Simulation summary

Q: What does RPBE//r2SCAN+rVV10 give for the reaction SiH3CH3(g) → SiH2CH3* + H* (dissociative adsorption) at the two atoms of one dimer (bare Si and bare Si) on otherwise hydrogen-terminated Si(001) 2x1 surface (2.36 nm² cell) (remark: not checked against measurements)?
A: The pre-reaction adsorption energy, negative when bound is 0.01 eV and the reaction energy ΔE, separated reactants → product is -1.71 eV.

Task: estimate the ωB97M-V//r2SCAN+rVV10 with a CCSD(T) cluster correction result for the etch step (*CH2)(*O)2SiF + HF(g) → (*O)2SiF2 + *CH3 (HF breaking the Si-C back bond; CH2 in place of one of the site's O neighbours) on α-cristobalite SiO2(101) with 4.9 single silanols per nm² (1.63 nm² cell) (remark: not checked against measurements).
Answer: binding energy of the reactant on the surface before reaction (negative if bound) -0.62 eV and ΔE_rxn (separated reactants → product) -0.58 eV